Simulation summary

1. Pb4Se3Te (C2/m), (100) surface, 14.3 Å film: DFT-PBEsol (remark: doubtful: the cells may differ in a second way, such as a distortion that only some of them made, so their differences needn't come from the stated change) theoretical lowest direct bandgap 0.960 eV
2. Ga$_{2}$AlAs$_{3}$ (Cmc2$_{1}$, orthorhombic): DFT-r2SCAN theoretical lowest direct bandgap 1.356 eV
3. (10$\bar{1}$0)-oriented TiSiC$_{2}$ surface (P6$_{3}$mc, hexagonal), 8.4 Å thick layer: DFT-PBEsol theoretical lowest direct bandgap 0.653 eV
4. Mg$_{2}$SnSiN$_{4}$ (I$\bar{4}$, tetragonal): HSE06+D3(BJ) theoretical lowest direct bandgap 3.569 eV